Calculated properties

| formula | symmetry | system | method | remark | result |
|---|---|---|---|---|---|
| Rh2Al5 | P63/mmc | Mg substituting for Rh (12-fold site), 1 in 8 | vdW-DF2 | - | density of states N(E) averaged over approximately E$_F$ ± 0.4 eV 0.261 states/eV per atom |
| ordered Zr$_{0.5}$Ti$_{0.5}$PdCuIn | P$\bar{4}$m2, tetragonal | Hf$_{\mathrm{Zr}}$, 1 in 4 | N12 | - | density of states N(E) averaged over approximately E$_F$ ± 0.4 eV 0.476 states/eV per atom |
| Ni3AuIn2 | P-6m2 | neutral In vacancy (9-fold site), 36-atom cell | DFT-PBEsol | - | density of states N(E) averaged over approximately E$_F$ ± 0.4 eV 0.897 states/eV per atom |
| LaYP$_2$ | P4/mmm, tetragonal | neutral V$_{\mathrm{P}}$ (next to 4 La and 2 Y), 32-atom cell | DFT (LDA) | - | density of states N(E) averaged over approximately E$_F$ ± 0.4 eV 0.261 states/eV per atom |
| BaPdRhGe$_2$ | I$\bar{4}$m2, tetragonal | neutral H$_{\mathrm{i}}$, 25-atom cell | DFT-r2SCAN | - | density of states N(E) averaged over approximately E$_F$ ± 0.4 eV 0.544 states/eV per atom |
| TiAu4 | C2/m | - | HSE03 | - | density of states N(E) averaged over approximately E$_F$ ± 0.4 eV 0.523 states/eV per atom |
| Mo$_3$RuC$_2$N$_2$ | P$\bar{3}$m1, trigonal | W$_{\mathrm{Mo}}$ (next to 3 C and 3 N), 1 in 12 | DFT-HSE06 | doubtful: the cells may differ in a second way, such as a distortion that only some of them made, so their differences needn't come from the stated change | density of states N(E) averaged over approximately E$_F$ ± 0.4 eV 0.328 states/eV per atom |
| Sr5Ag2In | Fmmm | neutral In-on-Ag antisite (site 2 of 2), 32-atom cell | vdW-DF3-opt2 | doubtful: a label or description may not fit the structure that was computed | density of states N(E) averaged over approximately E$_F$ ± 0.4 eV 0.846 states/eV per atom |
| cubic strontium nickelate | - | Mg$_{\mathrm{Ni}}$, 1 in 8 | DFT-r2SCAN | doubtful | density of states N(E) averaged over approximately E$_F$ ± 0.4 eV 0.779 states/eV per atom; spin polarization around the Fermi energy 10.76 %; total spin moment per cell 2.03 Bohr magnetons; maximum local spin moment 0.763 Bohr magnetons |
| CaMgAu$_2$ | P4/mmm, tetragonal | - | r²SCAN+SOC | - | density of states N(E) averaged over approximately E$_F$ ± 0.4 eV 0.374 states/eV per atom |
| TaNb5V2C4 | Pm | - | DFT-r2SCAN | - | density of states N(E) averaged over approximately E$_F$ ± 0.4 eV 0.425 states/eV per atom |
| ordered CaCuAs$_{0.5}$Sb$_{0.5}$ | P$\bar{6}$m2, hexagonal | neutral H$_{\mathrm{i}}$, 24-atom cell | DFT-HSE06 | doubtful: the average over energy may be far from the value at the Fermi level itself, and can even change the other way | density of states N(E) averaged over approximately E$_F$ ± 0.4 eV 0.121 states/eV per atom |
| Y$_2$AuIn$_8$ | Cmmm, orthorhombic | - | N12 | - | density of states N(E) averaged over approximately E$_F$ ± 0.4 eV 0.419 states/eV per atom |
| Y$_3$Pd$_3$Zn$_2$Cd | Amm2, orthorhombic | - | optPBE-vdW | - | density of states N(E) averaged over approximately E$_F$ ± 0.4 eV 0.671 states/eV per atom |
| Ba$_4$In$_2$O | P2$_1$/m, monoclinic | B$_{\mathrm{O}}$, 1 in 4 | HSE12 | - | density of states N(E) averaged over approximately E$_F$ ± 0.4 eV 0.514 states/eV per atom |
| Ba$_2$ZrTaO$_6$ | Fm$\bar{3}$m, cubic | - | WC | - | density of states N(E) averaged over approximately E$_F$ ± 0.4 eV 0.197 states/eV per atom |
| Sc$_3$SnO | Pm$\bar{3}$m, cubic | neutral V$_{\mathrm{Sn}}$, 35-atom cell | DFT (LDA) | - | density of states N(E) averaged over approximately E$_F$ ± 0.4 eV 0.851 states/eV per atom |
| Ca$_2$RhPt$_3$ | R$\bar{3}$m, rhombohedral | - | SOGGA | - | density of states N(E) averaged over approximately E$_F$ ± 0.4 eV 0.527 states/eV per atom |
| Y$_2$NiAl$_8$ | P4/mmm, tetragonal | neutral V$_{\mathrm{Al}}$ (site 3 of 3), 33-atom cell | r²SCAN+SOC | - | density of states N(E) averaged over approximately E$_F$ ± 0.4 eV 0.296 states/eV per atom |
| Y$_2$Ni$_4$AuAs$_3$ | P$\bar{4}$m2, tetragonal | neutral Y$_{\mathrm{Ni}}$ (site 1 of 3), 30-atom cell | r²SCAN+rVV10 | - | density of states N(E) averaged over approximately E$_F$ ± 0.4 eV 0.459 states/eV per atom |
| ordered MoVS$_{0.5}$Te$_{3.5}$ | P3m1, trigonal | Fe$_{\mathrm{V}}$ (6-fold site), 1 in 6 | rVV10 | doubtful | density of states N(E) averaged over approximately E$_F$ ± 0.4 eV 0.415 states/eV per atom; spin polarization around the Fermi energy -5.08 %; total spin moment per cell 2.968 Bohr magnetons; maximum local spin moment 1.268 Bohr magnetons |
| ordered SnSi$_{2.5}$Ge$_{2.5}$C | P1, triclinic | - | DFT-r2SCAN | - | density of states N(E) averaged over approximately E$_F$ ± 0.4 eV 0.101 states/eV per atom |
| HfSnS$_2$Te$_2$ | P$\bar{3}$m1, trigonal | neutral V$_{\mathrm{Te}}$, 24-atom cell | DFT-r2SCAN | - | density of states N(E) averaged over approximately E$_F$ ± 0.4 eV 0.301 states/eV per atom |
| HgSb$_2$ | P$\bar{3}$m1, trigonal | - | rev-vdW-DF2 | - | density of states N(E) averaged over approximately E$_F$ ± 0.4 eV 0.353 states/eV per atom |
| Cu3AsS4 | I-42m | - | DFT-PBEsol | - | density of states N(E) averaged over approximately E$_F$ ± 0.4 eV 0.280 states/eV per atom |
| rock-salt hafnium carbide | - | Re$_{\mathrm{Hf}}$, 1 in 16 | DFT-PBEsol | - | density of states N(E) averaged over approximately E$_F$ ± 0.4 eV 0.269 states/eV per atom |
| Ti$_4$CuTe$_8$ | F$\bar{4}$3m, cubic | - | DFT-r2SCAN | - | density of states N(E) averaged over approximately E$_F$ ± 0.4 eV 0.667 states/eV per atom |
| CoNi$_4$Cu$_3$ | P1, triclinic | - | DFT-HSE06 | - | density of states N(E) averaged over approximately E$_F$ ± 0.4 eV 0.266 states/eV per atom; spin polarization around the Fermi energy -21.60 %; maximum local spin moment 2.188 Bohr magnetons |
| Mn$_3$Co$_5$Ni$_2$ | P4/mmm, tetragonal | Ir$_{\mathrm{Co}}$ (site 3 of 3), 20% Ir | DFT-PBEsol | not the ground state; doubtful | density of states N(E) averaged over approximately E$_F$ ± 0.4 eV 1.380 states/eV per atom; spin polarization around the Fermi energy -8.98 %; total spin moment per cell 7.439 Bohr magnetons; maximum local spin moment 2.042 Bohr magnetons |
| NbRhPtPd | I$\bar{4}$m2, tetragonal | Ir$_{\mathrm{Rh}}$, 20% Ir | v2-sregTM | - | density of states N(E) averaged over approximately E$_F$ ± 0.4 eV 0.677 states/eV per atom |
| Zr$_3$InB | Pm$\bar{3}$m, cubic | C$_{\mathrm{B}}$, 12.5% C | DFT-HSE06 | - | density of states N(E) averaged over approximately E$_F$ ± 0.4 eV 0.424 states/eV per atom |
| Y2CuNi3Ge4 | P-4m2 | Pb substituting for Ge (site 2 of 3), 1 in 12 | TASK | - | density of states N(E) averaged over approximately E$_F$ ± 0.4 eV 0.398 states/eV per atom |